formula	symmetry	functional	result
FeCoNi2	I4/mmm	PBEsol	mean spin polarisation of the phonon-limited current 88 %; maximum current spin polarization in any direction (electron–phonon scattering only) 90 %; unsigned mean current spin polarisation with phonon scattering alone 88 %; phonon contribution to the resistivity at T = 300 K along the best-conducting axis 1.90 μΩ·cm
LiBiS2	Pnma, no. 62	G0W0 with spin-orbit coupling	calculated energy band gap 2.22 eV
δ-WN	-	r2SCAN	magnetization M 0.00 μB/atom
Hf2AlN MAX phase	-	r2SCAN	crystal density 10.57 g cm⁻³; signed distance to the hull of all other phases (positive above) 34 meV atom⁻¹; atomisation energy per atom 6.45 eV/atom; DOS at the Fermi level 0.32 per eV per atom